Calculated properties

CaGeO$_{3}$ perovskite (space group Pnma, No. 62), -2.25% isotropic strain within the (100) plane | DFT (PBEsol) (remark: without LO-TO splitting) | highest-frequency Γ mode without LO–TO splitting 784 cm-1
AgCr$_{4}$NiS$_{8}$ (space group F$\bar{4}$3m, No. 216), at the lattice parameters of AgCr$_{4}$NiSe$_{8}$ | r2SCAN meta-GGA (remark: doubtful: the run may have ended in a false, metastable or unconverged electronic or spin state) | wavenumber of the lowest-lying optical phonon at the Brillouin zone centre (negative if imaginary) -599.9 cm-1
Ca$_{2}$MgH$_{6}$ (space group P$\bar{3}$m1, No. 164) | OFR2 | heat of formation -0.5 eV/atom
TiCdGa$_{2}$ (space group P4/mmm, No. 123) | PET-OMat-S (machine-learned potential) | wavenumber of the lowest-lying optical phonon at the Brillouin zone centre (negative if imaginary) 102.3 cm-1
ScWF$_{6}$ (space group Fm$\bar{3}$m, No. 225) | SevenNet-0 (machine-learned potential) | volume per atom 18 Å³/atom
HfTiNiSi$_{3}$ (space group Amm2, No. 38) | DFT (PBEsol) | average DOS within approximately ±0.2 eV of the Fermi level 0.722 states/eV per atom | Voigt–Reuss–Hill shear modulus 58.73 GPa | Hill-averaged Young's modulus 154.9 GPa | ν (Hill average) 0.319 | longitudinal wave velocity of the polycrystalline aggregate 5.610 km s⁻¹ | polycrystalline shear wave velocity 2.893 km s⁻¹
Mo$_{2}$TiSi$_{3}$ (space group Amm2, No. 38), uniaxial strain ε = +1.5% along [010] | rev-vdW-DF2 | theoretical band gap 0.0 eV
Li$_{4}$SrAs$_{2}$ (space group R$\bar{3}$m, No. 166) | r2SCAN meta-GGA | length of lattice vector a 4.401 Å | c-axis lattice parameter 24.05 Å | density ρ 3.276 g/cm3 | mean NN distance 2.676 Å
ZnGa$_{2}$Se$_{4}$ (space group P$\bar{4}$2m, No. 111) | r2SCAN meta-GGA | wavenumber of the lowest-lying optical phonon at the Brillouin zone centre (negative if imaginary) 77.40 cm-1
HfTiCN (space group R3m, No. 160), at the lattice parameters of VTiCN | r2SCAN meta-GGA | mean NN distance 2.077 Å | average distance from the Hf site to its 6 nearest neighbors 2.143 Å
MnCoPtNi (space group Pmmm) | DFT (PBEsol) | magnetic moment 1.1 μB per atom
cubic SnO$_{2}$ (space group Pa$\bar{3}$, No. 205), +1% strain along [111], no Poisson relaxation | rigid-ion Morse (force field) (remark: without LO-TO splitting) | highest-frequency Γ mode without LO–TO splitting 766 cm-1; vs measured: unstrained SnO2 (rutile, P42/mnm): highest zone-centre phonon = 782 cm⁻¹ (single crystal, B2g)